Computed values

formula	space group	system	theory	electronic DOS in a window of about ±0.4 eV centered on the Fermi energy [states/eV per atom]
Ti3TaNb3C7	#160	point defect Cl_{C} (site 5 of 7), x_Cl = 14.3%	r2SCAN-L	0.390